DFT results

Sc<sub>2</sub>AsBi in P6<sub>3</sub>/mmc, P = 1.5 GPa by r²SCAN → mean density of states in a window of roughly ±0.2 eV centred on E<sub>F</sub> 0.251 states/eV per atom